First-principles data

compound  case  functional  remark  (+1/0) charge transition level above the VBM of orthorhombic Hf₀.₅Zr₀.₅O₂ [eV]  (0/-1) charge transition level above the VBM of orthorhombic Hf₀.₅Zr₀.₅O₂ [eV]
O vacancy with added Cl near the interface of orthorhombic Hf0.5Zr0.5O2(100) on amorphous SiO2  0.7 Å into the orthorhombic Hf0.5Zr0.5O2 from interface 1  TASK  one site in one model; the same calculation in HSE06 missed its lab check  4.92  4.99